DFT results

At the DD-RSH-CAM level, interstitial Co in BN in F-43m shows a distance from the Co atom to its nearest neighbour, N (charge +3) of 1.83 Å, a distance from the Co atom to its nearest neighbour, B (charge +2) of 1.80 Å, a distance from the Co atom to its nearest neighbour, B (charge +1) of 1.76 Å, a distance from the Co atom to its nearest neighbour, N (charge 0) of 1.77 Å and a distance from the Co atom to its nearest neighbour, N (charge -1) of 1.69 Å. According to DFT (r2SCAN), a Co substitutional on Al in ScAl7N8 in Cm, #8 (chemically ordered alloy, 2a site, 4 N neighbors, mean bond length 1.91 Å) has a distance from the Co atom to its nearest neighbour, N (charge +1) of 1.87 Å, a displacement of the Co atom from the lattice site (charge +1) of 0.03 Å, a distance from the Co atom to its nearest neighbour, N (charge 0) of 1.92 Å, a displacement of the Co atom from the lattice site (charge 0) of 0.02 Å, a distance from the Co atom to its nearest neighbour, N (charge -1) of 2.00 Å and a displacement of the Co atom from the lattice site (charge -1) of 0.06 Å. At the hybrid DFT (HSE06) level, a Co substitutional on Al in YAl3N4 in Cm, #8 (chemically ordered alloy, 2a site, 4 N neighbors, mean bond length 1.96 Å) shows a distance from the Co atom to its nearest neighbour, N (charge -1) of 2.05 Å, a displacement of the Co atom from the lattice site (charge -1) of 0.04 Å, a distance from the Co atom to its nearest neighbour, N (charge -3) of 1.95 Å and a displacement of the Co atom from the lattice site (charge -3) of 0.75 Å. At the DD-RSH-CAM level, Co at an interstitial site in anosovite-type tantalum(V) nitride (remark: this charge state isn't settled) shows a distance from the Co atom to its nearest neighbour, N (charge +2) of 2.20 Å.